We ran HSE06 hybrid DFT on Cd substituting for Mg in Mg2Sc2Ag3Zn (P-4m2) (12.5% Cd) and found that its average DOS within approximately ±0.4 eV of the Fermi level is 0.481 states/eV per atom.